CdGeAsP (I212121)
functional: HSE06
remark: doubtful: it includes the strain energy of another functional's geometry
mixing energy relative to CdGeP$_{2}$ and CdGeAs$_{2}$ in the I$\bar{4}$2d structure: 6.090 meV/atom